First-principles data

Sn2OF5 (space group C2/m) by r2SCAN+rVV10 → density 5.16 g/cm³, energy above competing phases -13 meV/atom, cohesive energy 4.31 eV/atom
NaMg6GaO8 (space group P4/mmm) by DFT-r2SCAN → density 3.99 g/cm³, energy above competing phases 85 meV/atom, cohesive energy 4.97 eV/atom
YAuO2 (space group R-3m) by DFT-r2SCAN → density 7.99 g/cm³, energy above competing phases 56 meV/atom, cohesive energy 5.73 eV/atom
La7InAl7HfO24 (space group Cm) by r2SCANh → density 6.83 g/cm³, energy above competing phases 128 meV/atom
Y4ZrRh5 (space group P4/mmm) by DFT-r2SCAN → density 8.18 g/cm³, energy above competing phases 7 meV/atom, cohesive energy 5.80 eV/atom, states at Fermi level 0.51 per eV per atom
Ag2InTe3 (space group Cc) by r2SCAN+rVV10 → density 6.11 g/cm³, energy above competing phases 56 meV/atom, cohesive energy 2.93 eV/atom, states at Fermi level 0.47 per eV per atom
Mg3Rh4Sn (space group Im-3m) by DFT-r2SCAN → density 8.30 g/cm³, energy above competing phases -9 meV/atom, cohesive energy 4.40 eV/atom, states at Fermi level 0.35 per eV per atom
CaMg2Sc2O6 (space group Cmcm) by DFT-r2SCAN → density 3.77 g/cm³, energy above competing phases 24 meV/atom, cohesive energy 6.19 eV/atom
Cd24Zn7CoO32 (space group Cm) by DFT-r2SCAN → density 6.44 g/cm³, energy above competing phases 64 meV/atom, cohesive energy 3.33 eV/atom, states at Fermi level 0.10 per eV per atom
Bi3NbO7 (space group C2221) by DFT-r2SCAN → density 8.44 g/cm³, energy above competing phases 17 meV/atom, cohesive energy 4.84 eV/atom
Sr7Al12ZrO24Se2 (space group Cm) by DFT-r2SCAN → density 3.28 g/cm³, energy above competing phases 83 meV/atom, cohesive energy 6.08 eV/atom
ScGe3 (space group Cmcm) by r2SCAN+rVV10 → density 5.97 g/cm³, energy above competing phases 42 meV/atom, cohesive energy 4.52 eV/atom, states at Fermi level 0.31 per eV per atom